r²SCAN+rVV10 run on Ga₄SnSb₂Se [I4̄2m, No. 121] finished: r2SCAN-BTE phonon thermal conductivity at 300 K, maximised over all directions = 11.67 W/m·K